First-principles data

At the r2SCAN+rVV10 level, Zn7CoTe8 (space group F-43m, cubic) shows a theoretical density of 5.72 g/cm3, a formation energy with respect to competing phases of 27 meV atom⁻¹ and a cohesive energy of the solid of 2.76 eV/atom.
At the DFT-r2SCAN level, T2-MgAl2C2 (space group P-3m1) shows a theoretical density of 2.98 g/cm3, a formation energy with respect to competing phases of -35 meV atom⁻¹ and a cohesive energy of the solid of 5.01 eV/atom.
According to r2SCAN+D4, GaVO4 (space group C222_1, orthorhombic) has a theoretical density of 3.13 g/cm3 and a formation energy with respect to competing phases of 63 meV atom⁻¹.
According to r2SCAN+rVV10, SnGeAs2 (space group R3m, rhombohedral) has a theoretical density of 5.36 g/cm3, a formation energy with respect to competing phases of 62 meV atom⁻¹, a cohesive energy of the solid of 3.43 eV/atom and a DOS at EF of 0.06 per eV per atom.
At the DFT-r2SCAN level, Pd5Au6Sb (space group P4/mmm) shows a theoretical density of 15.28 g/cm3, a formation energy with respect to competing phases of 22 meV atom⁻¹, a cohesive energy of the solid of 3.82 eV/atom and a DOS at EF of 0.33 per eV per atom.
According to DFT-r2SCAN, GeSiAs2 (space group Cm, monoclinic) has a theoretical density of 4.23 g/cm3, a formation energy with respect to competing phases of 1 meV atom⁻¹ and a cohesive energy of the solid of 3.65 eV/atom.
At the r2SCAN+rVV10 level, RbAsCl6 (space group F-43m, cubic) shows a theoretical density of 2.68 g/cm3, a formation energy with respect to competing phases of 23 meV atom⁻¹ and a cohesive energy of the solid of 2.58 eV/atom.
At the DFT-PBEsol level, Cu3SiH (space group Pm-3m, cubic) shows a theoretical density of 7.29 g/cm3, a formation energy with respect to competing phases of 187 meV atom⁻¹ and a DOS at EF of 0.23 per eV per atom.
According to DFT-r2SCAN, BaZn2Sb2 (space group P-3m1) has a theoretical density of 5.84 g/cm3, a formation energy with respect to competing phases of 42 meV atom⁻¹, a cohesive energy of the solid of 2.64 eV/atom and a DOS at EF of 0.03 per eV per atom.
According to DFT-r2SCAN, BaSr4Ti8Sn3O24 (space group Pmmm, orthorhombic) has a theoretical density of 5.55 g/cm3 and a cohesive energy of the solid of 6.15 eV/atom.
At the DFT-r2SCAN level, CoCrO3 (space group R3c, rhombohedral) shows a theoretical density of 5.83 g/cm3, a formation energy with respect to competing phases of 31 meV atom⁻¹ and a cohesive energy of the solid of 5.20 eV/atom.
At the DFT-r2SCAN level, Sc2CuN (space group R-3m, rhombohedral) shows a theoretical density of 4.70 g/cm3, a formation energy with respect to competing phases of 223 meV atom⁻¹, a cohesive energy of the solid of 5.19 eV/atom and a DOS at EF of 0.61 per eV per atom.
At the DFT-r2SCAN level, Ta2W3Si10 (space group Cccm) shows a theoretical density of 9.59 g/cm3, a formation energy with respect to competing phases of 51 meV atom⁻¹, a cohesive energy of the solid of 6.09 eV/atom and a DOS at EF of 0.15 per eV per atom.
As measured, Mg3Al2Si3O12 (Ia-3d) has a density of 3.582 g/cm³ (garnet). According to DFT-r2SCAN, Mg3Al2Si3O12 (space group Ia-3d, cubic) has a theoretical density of 3.57 g/cm3, a formation energy with respect to competing phases of 17 meV atom⁻¹ and a cohesive energy of the solid of 6.13 eV/atom.
At the DFT-r2SCAN level, Sc2SiS (space group R-3m, rhombohedral) shows a theoretical density of 3.24 g/cm3, a cohesive energy of the solid of 5.34 eV/atom and a DOS at EF of 0.235 per eV per atom.
According to DFT-r2SCAN, InMo3Te3 (space group P6_3/m, hexagonal) has a theoretical density of 7.10 g/cm3, a formation energy with respect to competing phases of -4 meV atom⁻¹ and a cohesive energy of the solid of 4.02 eV/atom.
According to DFT-r2SCAN, CaLa2Cu2ZnSb4 (space group I-42d, tetragonal) has a theoretical density of 6.80 g/cm3, a formation energy with respect to competing phases of 54 meV atom⁻¹ and a cohesive energy of the solid of 3.78 eV/atom.
According to DFT-r2SCAN, HgTe3 (space group C2, monoclinic) has a theoretical density of 7.09 g/cm3, a formation energy with respect to competing phases of 31 meV atom⁻¹ and a cohesive energy of the solid of 1.89 eV/atom.
At the vdW-DF3-opt2 level, Hf2B2As (space group R-3m, rhombohedral) shows a theoretical density of 11.24 g/cm3, a formation energy with respect to competing phases of 196 meV atom⁻¹ and a DOS at EF of 0.25 per eV per atom.
At the DFT-r2SCAN level, Pd4Cu5 (space group I4/mmm, tetragonal) shows a theoretical density of 10.44 g/cm3, a formation energy with respect to competing phases of 42 meV atom⁻¹, a cohesive energy of the solid of 4.07 eV/atom and a DOS at EF of 0.48 per eV per atom.
At the DFT-PBEsol level, MgAl3 (space group R-3m, rhombohedral) shows a theoretical density of 2.48 g/cm3, a formation energy with respect to competing phases of 36 meV atom⁻¹ and a DOS at EF of 0.42 per eV per atom.
According to r2SCAN+U, NiPtO2 (space group Pmna) has a theoretical density of 9.94 g/cm3 and a formation energy with respect to competing phases of 59 meV atom⁻¹.
According to DFT-r2SCAN, Al4Zr3O12 (space group P4/nbm, tetragonal) has a theoretical density of 4.29 g/cm3, a formation energy with respect to competing phases of 93 meV atom⁻¹ and a cohesive energy of the solid of 6.86 eV/atom.
According to DFT-r2SCAN, BeCN2 (space group Pna21) has a theoretical density of 3.32 g/cm3, a formation energy with respect to competing phases of 127 meV atom⁻¹ and a cohesive energy of the solid of 5.72 eV/atom.
At the r2SCAN+rVV10 level, NaAsSeS (space group Cc, monoclinic) shows a theoretical density of 3.58 g/cm3, a formation energy with respect to competing phases of -14 meV atom⁻¹ and a cohesive energy of the solid of 3.19 eV/atom.
At the DFT-r2SCAN level, CuPS (space group Pnma, orthorhombic) shows a theoretical density of 4.05 g/cm3, a formation energy with respect to competing phases of 3 meV atom⁻¹, a cohesive energy of the solid of 3.71 eV/atom and a DOS at EF of 0.04 per eV per atom.
According to r2SCAN+rVV10, Pr3Ge2Br (space group P-3m1, trigonal) has a theoretical density of 6.10 g/cm3, a formation energy with respect to competing phases of 39 meV atom⁻¹ and a DOS at EF of 0.16 per eV per atom.
According to DFT-r2SCAN, CaAs2O6 (space group P-31m, trigonal) has a theoretical density of 4.59 g/cm3, a formation energy with respect to competing phases of -73 meV atom⁻¹ and a cohesive energy of the solid of 4.70 eV/atom.
At the DFT-r2SCAN level, W5Si9P (space group I4mm, tetragonal) shows a theoretical density of 9.93 g/cm3, a formation energy with respect to competing phases of 55 meV atom⁻¹, a cohesive energy of the solid of 5.95 eV/atom and a DOS at EF of 0.11 per eV per atom.
At the r2SCAN+rVV10 level, CsTlGe2Te4 (space group P21/c) shows a theoretical density of 5.43 g/cm3, a formation energy with respect to competing phases of 22 meV atom⁻¹ and a cohesive energy of the solid of 3.06 eV/atom.
When WOCl2 (monoclinic) is measured, the density is 5.92 g/cm³. According to HSE06+D3, WOCl2 (space group C2/m) has a theoretical density of 6.11 g/cm3.
At the DFT-r2SCAN level, ZnSc6S4 (space group Cmcm, orthorhombic) shows a theoretical density of 3.71 g/cm3, a formation energy with respect to competing phases of -9 meV atom⁻¹, a cohesive energy of the solid of 5.04 eV/atom and a DOS at EF of 0.59 per eV per atom.